DFT results

When an O atom (bonded to 1 Si at 1.69 Å and 2 Al at 1.87 to 1.88 Å; 2.8 Å from the defect's centre; 0.1 Å into the amorphous SiO2 from the interface) at an O vacancy with added 2 H (charge +2; 1.8 Å into the amorphous Al2O3 from the interface) in a stack of all-amorphous Al2O3-on-SiO2 stack is calculated with PBEsol ΔSCF on HSE06 geometries (remark: atoms' shifts narrowly missed their lab check; one small model of the interface; includes a wider rearrangement of the stack; includes this model's interface dipole), the oxygen 1s binding energy minus its average over the interior of the amorphous Al2O3 lacking the defect is 1.91 eV, the initial-state component of the O 1s binding-energy shift, referenced to the average peak position inside the pristine a-Al2O3 is 1.76 eV and the O 1s final-state shift, referenced to the mean peak position in the interior of the pristine amorphous Al2O3 is 0.15 eV.

When an O atom (bonded to 3 Al at 1.75 to 1.80 Å; 2.6 Å from the defect's centre; 4.3 Å into the amorphous Al2O3 from the electrode's outer plane) at interstitial F (2.0 Å into the amorphous Al2O3 from the electrode's outer plane) in a stack of amorphous Al2O3 layer between (001)-oriented TaN electrodes with an additional 4.8 oxygen atoms per square nanometre is calculated with LAK ΔSCF on r2SCAN geometries (remark: atoms' shifts narrowly missed their lab check; one small model of the interface; the stack has a lower, rebuilt form; the shift's zero is unsure by a few tenths of an eV), the O 1s core-level shift (CLS) referenced to the average binding energy 3 to 5.5 Å from the metal in amorphous Al2O3 with the defect absent is 0.69 eV.

When an O atom (of a hydroxyl; neighbours Zn at 2.10 Å (which has 4 O), Zn at 2.13 Å (4 O), In at 2.19 Å (5 O); H at 0.989 Å; 0.99 Å from the defect) at interstitial H (charge -1; as a hydroxyl; nearest metals Zn at 2.5 Å, Zn at 2.6 Å, Ga at 2.7 Å, In at 2.9 Å and Zn at 3.0 Å) in amorphous InGaZnO_x (In/Ga/Zn molar ratio 1/1/2) is calculated with HSE06 ΔSCF on r2SCAN geometries (remark: a learned potential made the glass; metals trap two of the electrons, and in HSE06 such forms are almost never as stable as charge +1; includes a lasting rearrangement of the glass; without the cell's charged background, about 0.2 eV higher per unit of positive charge), the O 1s core-level shift (CLS) from the mean O binding energy in the pristine film is 1.00 eV.

We ran HSE06 ΔSCF on r2SCAN geometries on a Ba dopant on a Hf site adjacent to an O vacancy (Ba_{Hf}–V_{O}) in monoclinic hafnia (No. 14) (charge 0, on the O site with 3 Hf at 2.04 to 2.14 Å, atom: O with 2 Hf at 1.95 to 2.05 Å and 1 Ba at 2.38 Å, 2.4 Å from the defect) (remark: such values missed their lab check) and found that its oxygen 1s core-electron binding energy minus its value at the same site in the defect-free lattice is -0.77 eV and its O 1s core-level binding energy shift relative to the average over O sites in the perfect crystal is -1.03 eV.

When an O atom (bonded to 2 Hf at 1.97 to 2.03 Å and 1 Zn at 2.16 Å; 5.2 Å from the defect's centre; 1.3 Å into the amorphous HfO2 from the interface) at an O vacancy with added 2 H (charge +2; 0.4 Å into the amorphous In3GaZn2O8 from the interface) in a stack of all-amorphous HfO2-on-In3GaZn2O8 stack is calculated with PBEsol ΔSCF on HSE06 geometries (remark: atoms' shifts narrowly missed their lab check; one small model of the interface), the O 1s binding energy shift with respect to the same atom without the defect is 0.44 eV, the O 1s binding-energy shift excluding final-state screening, vs. the same atom with no defect is 0.44 eV and the ΔEB^final(O 1s), screening term only, vs. the same atom without the defect is 0.00 eV.

When an O atom (of a hydroxyl; neighbours Ga at 1.89 Å (which has 4 O), Zn at 2.10 Å (5 O), Zn at 2.21 Å (4 O); H at 0.977 Å; 0.98 Å from the defect) at interstitial H (charge +1; as a hydroxyl; nearest metals Zn at 2.3 Å, Ga at 2.5 Å, Ga at 2.6 Å, Zn at 2.7 Å and Ga at 3.1 Å) in amorphous InGaZnO_x (In/Ga/Zn molar ratio 1/3/6) is calculated with r2SCAN ΔSCF (remark: a learned potential made the glass; without the cell's charged background, about 0.2 eV higher per unit of positive charge), the O 1s core-level shift (CLS) from the mean O binding energy in the pristine film is 2.17 eV.

When an O atom (bonded to 1 Ga at 1.79 Å and 2 Zn at 1.93 to 1.94 Å; 2.5 Å from the defect's centre; 0.5 Å into the amorphous InGa3Zn2O8 from the interface) at an O vacancy with added 2 F (charge 0; 2.4 Å into the amorphous InGa3Zn2O8 from the interface) in a stack of amorphous HfO2 on amorphous InGa3Zn2O8 is calculated with r2SCAN ΔSCF on HSE06 geometries (remark: atoms' shifts narrowly missed their lab check; one small model of the interface), the O 1s binding energy shift with respect to the same atom without the defect is 0.41 eV.

We ran r2SCAN ΔSCF on an O atom (neighbours Zn at 1.91 Å (which has 4 O), In at 2.08 Å (5 O), Zn at 2.21 Å (4 O), In at 2.25 Å (6 O); 2.56 Å from the defect) at an O vacancy holding one H (charge -1; as H on metal; the missing O was bonded to 3 In and 1 Zn; nearest metals In at 1.6 Å, In at 2.0 Å, Zn at 2.1 Å, In at 2.7 Å and In at 3.4 Å) in amorphous InGaZnO_x (In/Ga/Zn molar ratio 5/1/3) (remark: not checked against measurements; a learned potential made the glass; it may ionize in a larger cell; metals trap two of the electrons, and in HSE06 such forms are almost never as stable as charge +1; without the cell's charged background, about 0.2 eV higher per unit of positive charge) and found that its O 1s core-level shift (CLS) from the mean O binding energy in the pristine film is -0.25 eV.

When an O atom (neighbours Ga at 1.82 Å (which has 4 O), Zn at 1.91 Å (3 O), Zn at 2.04 Å (5 O); 3.03 Å from the defect) at an O vacancy holding one H (charge -1; as H on metal; the missing O was bonded to 3 In and 1 Zn; nearest metals Zn at 2.1 Å, In at 2.3 Å, In at 2.5 Å, In at 2.5 Å and In at 2.8 Å) in low-density a-InGaZnO4 model with ρ = 5.53 g·cm⁻³ is calculated with r2SCAN ΔSCF (remark: not checked against measurements; a learned potential made the glass; it may ionize in a larger cell; metals trap two of the electrons, and in HSE06 such forms are almost never as stable as charge +1; without the cell's charged background, about 0.2 eV higher per unit of positive charge), the O 1s core-level shift (CLS) from the mean O binding energy in the pristine film is -0.65 eV.

We ran r2SCAN ΔSCF on HSE06+D3(BJ) geometries on an O atom (bonded to 1 Hf at 1.78 Å; 0.0 Å from the defect's centre; 1.0 Å into the amorphous HfO2 from the interface) at an O dangling bond (backed by one Hf) (charge -1; 1.0 Å into the amorphous HfO2 from the interface) in a stack of amorphous HfO2/monolayer WSe2 stack (remark: atoms' shifts narrowly missed their lab check; one small model of the interface) and found that its oxygen 1s binding energy minus its average over the interior of the amorphous HfO2 lacking the defect is -2.75 eV.

When an O atom (neighbours Ga at 1.86 Å (which has 4 O), Zn at 1.89 Å (4 O), Zn at 2.02 Å (4 O); 3.76 Å from the defect) at an O vacancy holding one H (charge -1; as H on metal; the missing O was bonded to 2 In and 1 Ga; nearest metals Ga at 2.0 Å, In at 2.4 Å, In at 2.4 Å, Zn at 3.1 Å and Ga at 3.1 Å) in amorphous In-Ga-Zn oxide (In:Ga:Zn = 2:1:3) is calculated with HSE06 ΔSCF on r2SCAN geometries (remark: not checked against measurements; a learned potential made the glass; it may ionize in a larger cell; metals trap two of the electrons, and in HSE06 such forms are almost never as stable as charge +1; includes a lasting rearrangement of the glass; without the cell's charged background, about 0.2 eV higher per unit of positive charge), the O 1s core-level shift (CLS) from the mean O binding energy in the pristine film is -0.13 eV.

We ran r2SCAN ΔSCF on HSE06 geometries on an O atom (bonded to 1 H at 0.99 Å, 1 Al at 1.99 Å, 1 Zn at 2.07 Å and 1 In at 2.39 Å; bonded to the added H; 0.7 Å into the amorphous In3GaZn2O8 from the interface) at an In vacancy with added 2 H (charge +1; 1.5 Å into the amorphous In3GaZn2O8 from the interface) in a stack of all-amorphous Al2O3-on-In3GaZn2O8 stack (remark: atoms' shifts narrowly missed their lab check; one small model of the interface; includes a wider rearrangement of the stack) and found that its oxygen 1s binding energy minus its average over the interior of the amorphous In3GaZn2O8 lacking the defect is 1.44 eV.

When an O atom (bonded to 2 Si at 1.62 to 1.64 Å with an angle of 131°; 2.5 Å from the defect's centre; 2.9 Å into the amorphous SiO2 from the interface) at an O vacancy (charge 0; 2.7 Å into the amorphous SiO2 from the interface) in a stack of SiO2/Si(001) under 1.5% biaxial compressive strain is calculated with HSE06 ΔSCF (remark: atoms' shifts narrowly missed their lab check; one small model of the interface), the O 1s binding energy shift with respect to the same atom without the defect is -0.30 eV.

When the O atom (of those within 4 Å) whose 1s level changes most at interstitial H (charge -1) in amorphous In-Ga-Zn oxide (In:Ga:Zn = 1:3:2) is calculated with r2SCAN ΔSCF (remark: not checked against measurements; a learned potential made the glass; without the cell's charged background, about 0.2 eV higher per unit of positive charge; some sites aren't minima in HSE06; some sites include a lasting rearrangement of the glass; most sites probably have a lower form), the ΔEB(O 1s) relative to the O average in the defect-free film (mean of the 6 sites coordinated to 1 In, 1 Ga and 1 Zn) is -0.73 eV and the ΔEB(O 1s) relative to the O average in the defect-free film (mean of the 4 sites coordinated to 1 In, 1 Ga and 2 Zn) is -0.48 eV.

We ran PBEsol ΔSCF on r2SCAN+rVV10 geometries on an O atom (bonded to 2 O) of intact adsorbed O3 on structurally distorted (100)-oriented cubic TaN with a bare surface (coverage 0.65 × 10¹⁴ cm⁻²) (remark: not checked against measurements; the thin slab distorts; the surface is metastable, as it has a lower form; the slab is probably too thin, so it may be 0.4 eV off; at best metastable, as a reacted form is lower) and found that its core-level O 1s binding-energy shift (relative to O bonded to 2 O in gaseous O3, after adding the adsorbate-free surface's work function) is -11.25 eV.

We ran HSE06 ΔSCF on r2SCAN geometries on a hydroxyl's O at interstitial H (charge +1) in amorphous indium-gallium oxide (1:2 In:Ga) (remark: a learned potential made the glass; without the cell's charged background, about 0.2 eV higher per unit of positive charge; some sites aren't minima in HSE06; some sites include a lasting rearrangement of the glass) and found that its ΔEB(O 1s) relative to the O average in the defect-free film (mean of 32 sites) is 1.31 eV, its minimum ΔEB(O 1s) over 32 sites, referenced to the mean for O in the defect-free film is 0.59 eV, its O 1s chemical shift with respect to the average O 1s binding energy in the defect-free film, highest of 32 sites is 2.44 eV, its mean shift in O 1s core-electron binding energy (ΔCEBE) across the 7 sites whose first coordination shell is 2 Ga, measured from the O average in the defect-free film is 1.62 eV, its O 1s core-level binding energy shift relative to the O average in the defect-free film, averaged over the 7 sites bonded to 2 In and 1 Ga is 1.22 eV and its O 1s core-level binding energy shift relative to the O average in the defect-free film, averaged over the 10 sites bonded to 1 In and 1 Ga is 1.30 eV.